Br6PuRbSc (P-31c)
functional: r2SCAN+rVV10
computed smallest valence-to-conduction band separation at the same k-point: 0.43 eV
computed SOC-corrected band gap: 0.33 eV

C6H5N3 (P21/m)
functional: DFT-HSE06
computed smallest valence-to-conduction band separation at the same k-point: 4.03 eV
computed SOC-corrected band gap: 3.91 eV

C5H8O7P2S2 (C2/c)
functional: r2SCAN+rVV10
computed smallest valence-to-conduction band separation at the same k-point: 3.45 eV

FO5V3 (Pc)
functional: DFT-HSE06
computed smallest valence-to-conduction band separation at the same k-point: 1.71 eV

FeLa4S10Sb2 (Pbcm)
functional: DFT-HSE06
computed smallest valence-to-conduction band separation at the same k-point: 2.03 eV
computed SOC-corrected band gap: 2.03 eV
experiment: FeLa4S10Sb2 (phase not stated): optical gap 1.0 eV

C16H8Br2F4N2 (P-1)
functional: DFT-HSE06
computed smallest valence-to-conduction band separation at the same k-point: 4.18 eV
computed SOC-corrected band gap: 4.09 eV

Tl2BiAsTe4 (P2/m)
functional: r2SCAN+rVV10
computed smallest valence-to-conduction band separation at the same k-point: 0.22 eV
computed SOC-corrected band gap: 0.00 eV

Cu2I4Te (I4/m)
functional: DFT-HSE06
computed smallest valence-to-conduction band separation at the same k-point: 2.10 eV
computed SOC-corrected band gap: 1.87 eV
computed SOC-corrected minimum direct gap: 1.89 eV

Cl7MoOSe (P-1)
functional: DFT-HSE06
computed smallest valence-to-conduction band separation at the same k-point: 2.75 eV

Pb3S6Tl2U (C2/m)
functional: r2SCAN+rVV10
computed smallest valence-to-conduction band separation at the same k-point: 1.06 eV
computed SOC-corrected band gap: 0.57 eV

GaKSi (P-6m2)
functional: DFT-HSE06
computed smallest valence-to-conduction band separation at the same k-point: 0.96 eV
computed SOC-corrected band gap: 0.48 eV

H2O5V2 (C2/m)
functional: DFT-HSE06
computed smallest valence-to-conduction band separation at the same k-point: 2.63 eV

AuCa2P (R-3m)
functional: DFT-HSE06
computed smallest valence-to-conduction band separation at the same k-point: 0.93 eV
computed SOC-corrected band gap: 0.41 eV
computed SOC-corrected minimum direct gap: 0.84 eV

NiO6ReSr (C2)
functional: DFT-HSE06
computed smallest valence-to-conduction band separation at the same k-point: 2.79 eV
computed SOC-corrected band gap: 2.61 eV

Br6KLiMn (P312)
functional: r2SCAN+U+rVV10
computed smallest valence-to-conduction band separation at the same k-point: 0.74 eV

Cs3Mg2NaPb2 (Pm)
functional: DFT-r2SCAN
computed smallest valence-to-conduction band separation at the same k-point: 0.52 eV
computed SOC-corrected band gap: 0.08 eV

I6Na2Nb (R-3)
functional: DFT-HSE06
computed smallest valence-to-conduction band separation at the same k-point: 1.14 eV

INiO6Sc (P-31c)
functional: DFT-HSE06
computed smallest valence-to-conduction band separation at the same k-point: 4.14 eV
computed SOC-corrected band gap: 3.84 eV

BaO4PaRb (I4mm)
functional: DFT-HSE06
computed smallest valence-to-conduction band separation at the same k-point: 5.21 eV
computed SOC-corrected band gap: 4.77 eV
computed SOC-corrected minimum direct gap: 4.82 eV

HfIn2O8Te (Cmmm)
functional: DFT-HSE06
computed smallest valence-to-conduction band separation at the same k-point: 3.06 eV
computed SOC-corrected band gap: 3.01 eV
computed SOC-corrected minimum direct gap: 3.07 eV

C24H24MnN6O8S2 (P-1)
functional: r2SCAN+rVV10
computed smallest valence-to-conduction band separation at the same k-point: 1.47 eV

Cl8Cu2LiU (P-1)
functional: DFT-HSE06
computed smallest valence-to-conduction band separation at the same k-point: 1.58 eV

LiSr3RhO6 (R-3c)
functional: DFT-HSE06
computed smallest valence-to-conduction band separation at the same k-point: 1.28 eV

C8H12CuN6O4 (P-1)
functional: r2SCAN+rVV10
computed smallest valence-to-conduction band separation at the same k-point: 2.15 eV